Calculated properties

r²SCAN on PBEsol geometries gives a random distribution of Rh on the Ru sublattice of hexagonal Ru [P63/mmc] (N_defects/N_sites = 6.2/100) an approximate Ru share of the projected DOS at the Fermi level of 94 % and an approximate Rh share of the projected DOS at the Fermi level of 6 %.

r²SCAN on PBEsol geometries predicts that amorphous Ru48Si12O40 (melt-quenched) (remark: its elements have begun to separate, so it may depend on the cell's size; not fully relaxed; a learned potential made the glass) has an approximate Ru contribution to the projected density of states at the Fermi level of 95 %, an approximate Si contribution to the projected density of states at the Fermi level of 0.0 % and an approximate O contribution to the projected density of states at the Fermi level of 5 %.